{"compound": "rock-salt PbSe", "space_group": "Fm-3m", "system": "W on Pb's site", "method": "r2SCAN+rVV10 with HSE06 band edges", "remark": "a lower state may be missing; a further charge may be stable; this method missed its lab check", "lower end of the stable charge-state range [e]": 0.00}
{"compound": "tetragonal Al2SbAs", "space_group": "P-4m2, tetragonal", "system": "Cr_i, alloy with ordered site occupancies", "method": "DFT-HSE06", "remark": "a lower state may be missing; a further charge may be stable; this method missed its lab check", "lower end of the stable charge-state range [e]": 0.00}
{"compound": "zircon (ZrSiO4)", "system": "Mo_Zr", "method": "DD-RSH-CAM", "remark": "the carriers may be the host's own; a charge may not be stable", "lower end of the stable charge-state range [e]": -2}
{"compound": "tetragonal MgF2", "system": "Pt_i", "method": "DD-RSH-CAM", "remark": "a further charge may be stable; a lower state may be missing; this method missed its lab check", "lower end of the stable charge-state range [e]": -2}
{"compound": "triclinic Ge4SeS3", "space_group": "P-1, triclinic", "system": "C_i, alloy with ordered site occupancies", "method": "r2SCAN+rVV10 with HSE06 band edges", "remark": "a lower state may be missing", "lower end of the stable charge-state range [e]": -2}
{"compound": "cubic MgZn3Se4", "space_group": "P-43m, cubic", "system": "P_Zn, alloy with ordered site occupancies", "method": "DD-RSH-CAM", "remark": "a charge may not be stable", "lower end of the stable charge-state range [e]": -2}
{"compound": "cubic Ga3AlP4", "space_group": "P-43m, cubic", "system": "W_i, alloy with ordered site occupancies", "method": "DFT-HSE06", "remark": "a lower state may be missing; this method missed its lab check", "lower end of the stable charge-state range [e]": 0.00}
{"compound": "C-type Dy2O3", "system": "Au_i", "method": "DFT-HSE06", "remark": "a lower state may be missing; the carriers may be the host's own; a further charge may be stable; this method missed its lab check", "lower end of the stable charge-state range [e]": -1}
{"compound": "tetragonal BaTiO3", "space_group": "P4mm", "system": "Cd on Ba's site", "method": "DD-RSH-CAM", "remark": "the perfect host is probably unstable at 0 K", "lower end of the stable charge-state range [e]": 0.00}
{"compound": "monoclinic As2Se3", "space_group": "P21/c", "system": "Re on As's site, on the 4e site with 3 Se neighbours at a mean 2.43 Å", "method": "DD-RSH-CAM", "remark": "a lower state may be missing", "lower end of the stable charge-state range [e]": -1}